Computed values

At the r2SCAN+rVV10 level, the reaction O-H* + Si3H8 → O-SiH2(SiH3)* + SiH4 (first ligand exchange) on α-cristobalite SiO2(101) surface with 4.9 single silanol groups/nm² (A_cell = 1.63 nm²) (remark: not checked against measurements) shows an adsorption energy before reaction (negative if bound) of -0.49 eV, a reaction energy (from the separated reactants to the separated products) of -0.94 eV, a reaction energy (from the separated reactants to the separated products, at the best site found) of -1.01 eV, a reaction energy (from the separated reactants to the adsorbed products, before desorption) of -1.17 eV and a desorption energy of the gaseous product of 0.23 eV.